With PBEsol, we obtain for a neutral B interstitial in AuSrZn3 in I4mm, tetragonal (25-site supercell) a mean density of states in a window of roughly ±0.4 eV centred on EF of 0.456 states/eV per atom.

Calculations on InNi4Sb in Cmcm, orthorhombic with v2-sregTM yield a mean density of states in a window of roughly ±0.4 eV centred on EF of 0.661 states/eV per atom.

Calculations on B at the O position in MgOSr3 in Pm-3m, cubic (sublattice concentration 1/8) with r²SCAN yield a mean density of states in a window of roughly ±0.4 eV centred on EF of 0.782 states/eV per atom.

With AM05, we obtain for AuFePd2 in P4/mmm, tetragonal a mean density of states in a window of roughly ±0.4 eV centred on EF of 0.712 states/eV per atom, a spin polarisation near the Fermi level of -53.17 % and a maximum local spin moment of 3.014 μ_B.

With LDA, we obtain for hexagonal Sb2Te in P-3m1 a mean density of states in a window of roughly ±0.4 eV centred on EF of 0.189 states/eV per atom.

With AM05, we obtain for Cu3RuZn4 in P4/mmm, tetragonal a mean density of states in a window of roughly ±0.4 eV centred on EF of 0.370 states/eV per atom.

Calculations on BaNiPdZn in R3m, rhombohedral with r2SCAN+SOC yield a mean density of states in a window of roughly ±0.4 eV centred on EF of 0.532 states/eV per atom.

With HSE12, we obtain for AgAuIn3PdY3 in P3, trigonal a mean density of states in a window of roughly ±0.4 eV centred on EF of 0.335 states/eV per atom.

Calculations on C substituting for N (site 1 of 5) in Ga3Al3N5P in Cm (1 in 15) with PBEsol yield a mean density of states in a window of roughly ±0.4 eV centred on EF of 0.025 states/eV per atom.

Calculations on AsGe5Nb6Sc4 in Cm, monoclinic (short dopant–dopant distance) with HSE06 yield a mean density of states in a window of roughly ±0.4 eV centred on EF of 0.401 states/eV per atom.

With HSE06, we obtain for the neutral Ga vacancy in Ga2Ir2La in I4/mmm, tetragonal (25-site supercell) a mean density of states in a window of roughly ±0.4 eV centred on EF of 0.410 states/eV per atom.

Calculations on a neutral Pt vacancy (site 4 of 5) in MoCoPt14 in P4/mmm (32-atom cell) with PBEsol yield a mean density of states in a window of roughly ±0.4 eV centred on EF of 1.179 states/eV per atom, a spin polarisation near the Fermi level of -9.64 %, a cell spin magnetic moment of 6.053 μ_B and a maximum local spin moment of 2.046 μ_B.

With PBEsol, we obtain for a neutral Cu interstitial in O6RuTeTl in P312, trigonal (27-site supercell) a mean density of states in a window of roughly ±0.4 eV centred on EF of 0.460 states/eV per atom, a spin polarisation near the Fermi level of -22.69 %, a cell spin magnetic moment of 3.235 μ_B and a maximum local spin moment of 0.797 μ_B.

Calculations on AgCuNiSn in R-3m, rhombohedral with v2-sregTM yield a mean density of states in a window of roughly ±0.4 eV centred on EF of 0.420 states/eV per atom.

With PBEsol, we obtain for a neutral Sn-on-Rh antisite in BaRhIrSn2 in P4/nmm (30-atom cell) a mean density of states in a window of roughly ±0.4 eV centred on EF of 0.640 states/eV per atom.

Calculations on Pb at the Sc position (next to 5 Bi and 1 Sb) in Bi3SbSc4 in P2/c, monoclinic (12.5% Pb substitution) with r²SCAN yield a mean density of states in a window of roughly ±0.4 eV centred on EF of 0.275 states/eV per atom.